Calculated properties

Compound	Symmetry	Case	Method	Remark	Result
bare RuAl(110)	-	C atom (bonded to 3 H and C; one of 3 alike) of intact adsorbed AlEt3, coverage 1.00 per nm²	PBEsol ΔSCF on r²SCAN+rVV10 geometries	not checked against measurements	core-level C 1s binding-energy shift (relative to C bonded to 3 H and C in gaseous AlEt3, after adding the adsorbate-free surface's work function) -1.45 eV
wurtzite gallium mononitride	P6₃mc	As-for-Ga substitution (AsGa), net spin 0 μB at charge +2 and 1 μB at charge +1	DD-r²SCAN	one charge is never the lowest (negative U)	(+2/+1) CTL above the VBM 3.17 eV; (+2/+1) CTL below the CBM 0.52 eV
amorphous InGaZnO4 of low density (5.53 g/cm³)	-	O atom (bonded to 3 In and 1 Ga; 3.90 Å from the defect) at an O vacancy (charge +2; the missing O was bonded to 3 In and 1 Ga; nearest metals Ga at 2.1 Å, In at 2.3 Å, In at 2.6 Å, In at 2.6 Å and Ga at 3.3 Å)	LAK on r²SCAN geometries	such values missed their lab check; a learned potential made the glass; includes a lasting rearrangement of the glass; the sign means little, as η is near 1	¹⁷O quadrupole coupling constant (C_Q) -2.00 MHz
monoclinic HfO2	P21/c	Mo on Hf's site, net spin 2 μB at charge 0 and 3 μB at charge -1	r2SCAN	this method missed its lab check	acceptor ionization energy (0/−1) 3.30 eV; (0/−1) CTL below the CBM 1.28 eV
amorphous multicomponent oxide with In, Ga and Zn cations in a mole ratio of 1:3:2	-	Zn atom (bonded to 5 O; 2.71 Å from the defect) at interstitial H (charge -1; as H on metal; nearest metals Zn at 1.6 Å, Ga at 2.2 Å, Zn at 2.7 Å, Ga at 2.9 Å and In at 3.0 Å)	r2SCAN	not checked against measurements; a learned potential made the glass; usually not the lowest form at this charge; without the cell's charged background, about 0.2 eV higher per unit of positive charge; with the core hole its sign may differ	Zn 1s BE shift (initial state only) vs. mean Zn BE of the defect-free film -0.16 eV; change in the atom's initial-state Zn 1s binding energy on introducing the defect 0.03 eV
the gas-phase reaction [Cd(NMe2)2]2 → 2 Cd(NMe2)2	-	-	a collision-limit estimate on ωB97M(2)//PBE0-D3(BJ)	not checked against measurements	log10 of an upper bound on the high-pressure rate constant in s⁻¹ at 200 °C 4.2; log10 of an upper bound on the high-pressure rate constant in s⁻¹ at 300 °C 6.9; log10 of an upper bound on the high-pressure rate constant in s⁻¹ at 400 °C 8.7
oxidative-addition intermediate for RhH(CO)₃(g) + H₂(g) → RhH₃(CO)₃(g)	-	singlet, with both the old and the new bonds	r²SCAN-D4//ωB97X-D3(BJ)	not checked against measurements	H − H(separated reactants) at 298 K -10.0 kJ mol⁻¹
amorphous SiO2 with 4.1 OH per nm²	-	reaction C2H3O2* + H2 → AcOH + H* at a full inhibitor layer of acetic acid (bound by AcOH + OH* → C2H3O2* + H2O; 3.4 per nm²), 1.45 nm² cell, gas at 10 Pa	transition-state theory on HSE06-D3(BJ)//r²SCAN+rVV10	r2SCAN+rVV10 missed its lab check on layers' densities and losses; one patch of a glass that a learned potential made; the loss may only thin the layer; the slab has a lower form	log10 of the net rate per site in s⁻¹ at 150 °C, for this reaction in the absence of competing ones -17.8; log10 of the net rate per site in s⁻¹ at 250 °C, for this reaction in the absence of competing ones -14.0; log10 of the net rate per site in s⁻¹ at 350 °C, for this reaction in the absence of competing ones -11.4; log10 of the net rate per site in s⁻¹ at 450 °C, for this reaction in the absence of competing ones -9.5
methyl-terminated OSG (SiCOH) with Me/Si ≈ 0.33 (Si₃₀C₁₀O₅₅H₃₀ cell)	-	one CH4 molecule, at one cell's lowest site, centred 2.38 Å from the nearest atom of the undisturbed glass, closest contact H to H 2.27 Å	r²SCAN+rVV10	not checked against measurements; the glass is a bond-switching model	solution energy E_sol (gas-phase reference, negative = bound) -0.26 eV; solution-energy zero-point correction ΔE_ZPE 0.04 eV
indium gallium oxide (amorphous, 3 In per 1 Ga)	-	O atom (bonded to 3 In and 1 Ga; 3.45 Å from the defect) at interstitial H (charge -1; as H on metal; nearest metals In at 1.8 Å, In at 2.0 Å, Ga at 2.8 Å, In at 3.0 Å and Ga at 3.7 Å)	LAK on r²SCAN geometries	such values missed their lab check; a learned potential made the glass; usually not the lowest form at this charge	¹⁷O quadrupole coupling constant (C_Q) -2.92 MHz
electron-attachment-induced cleavage of vapor-phase AlFI₂ into neutral AlI₂ and the atomic fluorine anion	-	-	ωB97M-V//ωB97X-D3(BJ)	not checked against measurements	thermochemical threshold at 0 K 3.13 eV
borophosphosilicate glass (BPSG) with 3 B and 2 P atoms per 14 Si atoms (Si₂₈B₆P₄O₇₅ cell)	-	reaction Si-O + HF → Si-F + H-O of one molecule with one Si-O bond, at one 1.62 Å bond picked as typical, with the attacked Si bonded to 4 O, and the leaving O to 2 Si at an angle of 143° to the bond	PBE0-D3(BJ) on r²SCAN+rVV10 geometries	the same calculation in r2SCAN+rVV10 missed its lab check on reaction energies; the glass is a bond-switching model	ΔEr with respect to the isolated gas molecule and the empty glass host (exothermic if < 0) 0.13 eV
gaseous IrF(CO)	-	name: carbonylfluoroiridium	ωB97M-V//ωB97X-D3(BJ)	-	Ir 5d character of the vertically ionized orbital 61 %; F 2p character of the vertically ionized orbital 22 %; O 2p character of the vertically ionized orbital 10 %; C 2p character of the vertically ionized orbital 5 %; RMS radius of the vertically ionized orbital 1.6 Å
β-trisilicon tetranitride	-	O-for-N substitution (ON), charge +1, on the N site with 3 Si at 1.73 Å, atom: Si with 3 N at 1.71 Å and 1 O at 1.80 Å, 1.8 Å from the defect	r2SCAN	-	net Bader charge on Si in the ground state 3.09 e; shift in the QTAIM atomic charge of Si from its value in the defect-free crystal 0.01 e
the transition state for diffusion of H into the Cu(111) surface	-	the most weakly bound atom of an adsorbed layer of 15.8 H atoms/nm² (8 per cell), with the others left on the surface, between its most stable site on the surface and that up to 2.15 Å deep	rev-vdW-DF2	-	smaller of the two hydrogen normal-mode frequencies transverse to the reaction path with the host immobilized 1563 cm^-1; larger of the two hydrogen normal-mode frequencies transverse to the reaction path with the host immobilized 1593 cm^-1
amorphous Al2O3 with 7.2 F per nm²	-	O atom (bonded to H and C; donating an H bond to F) of intact adsorbed HCOOH, coverage 0.90 per nm²	PBEsol ΔSCF on r²SCAN+rVV10 geometries	not checked against measurements; one small patch, and a learned potential made the glass; the surface is metastable, as it has a lower form; less sure, as electrons probably drifted into a level that the hole pulls down	ΔEB(O 1s) referenced to gas-phase HCOOH (O bonded to H and C) 0.53 eV
gas-phase silylation TS for MoO₂F₂ + SiH₄ → MoO₂(SiH₃)F + HF	-	singlet path	ωB97X-D3(BJ)	-	bond-forming H···F distance 1.17 Å; MBO(H···F) for the bond being formed 0.43
gaseous Sn(allyl)2	-	name: bis(allyl)tin	ωB97M-V//ωB97X-D3(BJ)	-	Sn 5p character of the added electron's orbital after structural rearrangement of the anion 94 %; RMS radius of the excess-electron orbital in the rearranged anion 2.2 Å
single C atom on a freestanding h-BN monolayer with one N vacancy	-	the relaxed defect's two sides differ, and one is called the upper	r²SCAN+rVV10	barely checked against measurements	energy required to remove the atom from its most stable site to the free-atom state 11.18 eV
otherwise H-terminated Si(110)	-	reaction AlCl3(g) → AlCl2* + Cl* (dissociative adsorption) at two bonded surface atoms (bare Si and bare Si), 1.25 nm² cell	r²SCAN+rVV10	not checked against measurements	reaction energy from separated reactants to product -2.11 eV
the third transition state in the aqueous cleavage of the Ge-Ge bond of Ge(GeH3)(OH)2-GeH3 (a cluster model of germanium) by HF with H3O⁺	-	3 further explicit waters, etchant at 1 mol/L, its parts already together, associative path; at this point: 2 H transfers	ωB97M-V/SMD//B3LYP-D4	-	IAO net charge q(Ge) of the central atom 1.39 e; q_IAO(leaving Ge) -0.27 e
adsorbate-free Ir(111)	-	surface Ir atom (bonded to 9 Ir, and to Hf of the adsorbate; level with the adsorbate-free surface's top heavy atom; one of 3 alike) beside reacted HfI4 (split into HfI3 (on Ir) and I (on Ir)), coverage 0.98 per nm²	r²SCAN+rVV10	other products may be lower	min. Ir-Ir bond distance 2.65 Å; Ir-Ir bond length (max) 2.79 Å; distance from surface Ir to the bonded Hf atom of the adsorbate 2.62 Å
a free-standing (111) film of 5 cation layers cut from cubic (Fm-3m) ZrO2	-	at +1.5% biaxial strain, bare, held to its symmetry	one-shot HSE06 on r²SCAN+rVV10 orbitals and geometries	this method missed its lab check; keeps its phase only while its symmetry is held; the k-mesh can miss a band edge	average bulk-referenced IP of the two surfaces 7.75 eV
polar orthorhombic (Pca21) ZrO2 with Sr on 3.12% of the cation sites and compensating vacancies on 1.56% of the O sites	-	clamped to the polar phase's (001) plane at 0% biaxial strain, in its own lowest orientation, one quasi-random Zr31SrO63 cell	HSE06 on r²SCAN+rVV10 geometries	not checked against measurements	ΔE_HOMO relative to the polar Pca2_1 film, aligned at the anions 0.00 eV; conduction-band offset relative to the polar Pca21 film (anion-aligned) 0.00 eV